tetragonal CdTh4YAs4 in #87 / DFT (r2SCAN) / G-modulus 41 GPa / modulus of elasticity in tension 107 GPa
CuAlSnF7 in P212121 / r²SCAN+rVV10 / magnetic moment per atom 0.0 μB/atom